Simulation summary

formula; case; theory; remark; log10 of the reaction probability per collision (250 °C)
NH2/NH-terminated amorphous Si3N4 (4.3 NH2/nm², 4.3 NH/nm²); reaction N-H* + SiHCl3 → N-SiHCl2* + HCl, A = 1.16 nm², P = 10 Pa; transition-state theory on ωB97M-V//r2SCAN+rVV10; "r2SCAN+rVV10 missed its lab check on sticking probabilities; a lower path may exist; an adduct forms first, over the path's highest saddle; its edge-sharing tetrahedra may be unusually reactive; one patch of a glass that a learned potential made; the slab has a lower form"; -3.3
SiOCH, modeled as methylated amorphous SiO2 with 2.8 Si-CH3 and 1.4 OH per nm²; "reaction O-H* + Ru(acac)3 → O-Ru(acac)2* + Hacac (Ru(acac)3 = tris(acetylacetonato)ruthenium) at a full inhibitor layer of (dimethylamino)trimethylsilane (bound by SiMe3(NMe2) + H* → SiC3H9* + C2H7N; 0.7 per nm²), A = 1.45 nm², P = 10 Pa"; transition-state theory on rev-vdW-DF2//r2SCAN+rVV10; "not checked against measurements; an unconfirmed saddle; one patch of a glass that a learned potential made; the slab may have a lower form; with estimated vibrations"; -17.0
clean (111) facet of Cu; "reaction RuO4 → RuO3* + O* at a full inhibitor layer of butanethiol (bound by BuSH → C4H9S* + ½ H2; 6.1 per nm²), A = 1.48 nm², P = 10 Pa"; transition-state theory on rev-vdW-DF2//r2SCAN+rVV10; "not checked against measurements; from a constrained structure, not a true saddle; the inhibitors move aside, over an unknown barrier; the top may be a constrained point on the way into the layer; the top of the way in, as none of the reaction's own was located; with estimated vibrations"; -11.5
clean (0001) facet of Ru; "reaction [C4H6O]H* + RuO4 → [C4H6O]ORuO2(OH)* at a full inhibitor layer of butanal (bound by butanal → C4H7O* + ½ H2; 3.8 per nm²), A = 1.57 nm², P = 10 Pa"; transition-state theory on rev-vdW-DF2//r2SCAN+rVV10; "not checked against measurements; its electronic state is in doubt; with estimated vibrations"; -1.7
pristine TiN(100); "reaction [C6H6N]* + NiCp2 → C5H5* + [C6H6N]Ni(C5H5) (NiCp2 = bis(cyclopentadienyl)nickel) at a full inhibitor layer of aniline (bound by aniline → C6H6N* + ½ H2; 4.5 per nm²), A = 1.78 nm², P = 10 Pa"; transition-state theory on rev-vdW-DF2//r2SCAN+rVV10; "not checked against measurements; a structure isn't fully relaxed; from a constrained structure, not a true saddle; with estimated vibrations"; -45.2
amorphous HfO2 with 6.7 OH per nm²; "reaction O-H* + Hf(NO3)4 → O-Hf(NO3)3* + HNO3 at a full inhibitor layer of bis(dimethylamino)dimethylsilane (bound by SiMe2(NMe2)2 + H* → SiC4H12N* + C2H7N; 1.7 per nm²), less one molecule per cell,, 1.19 nm² cell, gas at 10 Pa"; transition-state theory on r2SCAN+rVV10; "not checked against measurements; from a constrained structure, not a true saddle; one patch of a glass that a learned potential made; with estimated vibrations"; 0.0
amorphous Al2O3 with 7.2 OH/nm²; "reaction [C4H10O3P]* + Mo(PhEt)2 → [C4H10O3P]Mo(PhEt)* + PhEt (Mo(PhEt)2 = bis(ethylbenzene)molybdenum) at a full inhibitor layer of butylphosphonic acid (bound by BuPO3H2 + OH* → PC4H10O3* + H2O; 5.4 per nm²), less one molecule per cell,, A = 1.11 nm², P = 10 Pa"; transition-state theory on r2SCAN+rVV10; "not checked against measurements; from a constrained structure, not a true saddle; one patch of a glass that a learned potential made; the products lie above the transition state; the reference layer relaxed to a lower form; the slab has a lower form; with estimated vibrations"; -22.2
Cl-terminated Si(100)-(2×1), one Cl per surface dimer atom; reaction Mo(PhEt)2 → Mo(PhEt)* + PhEt (Mo(PhEt)2 = bis(ethylbenzene)molybdenum), A = 1.18 nm², P = 10 Pa; transition-state theory on r2SCAN+rVV10; "this method missed its lab check on sticking probabilities; a lower path may exist; a structure isn't fully relaxed; from a constrained structure, not a true saddle; its electronic state is in doubt; with estimated vibrations"; -19.4
clean (110) facet of W; "reaction Mo(cht)(CO)3 → Mo(cht)(CO)2* + CO* (Mo(cht)(CO)3 = tricarbonyl(cycloheptatriene)molybdenum) at a full inhibitor layer of 3-hexyne (bound by hexyne → C6H9* + ½ H2; 3.4 per nm²), less one molecule per cell,, A = 1.48 nm², P = 10 Pa"; transition-state theory on r2SCAN+rVV10; "not checked against measurements; from a constrained structure, not a true saddle; the rate leaves out the wait in a deeper state, so may be far too fast; the top may be a constrained point on the way into the layer; with estimated vibrations"; -2.8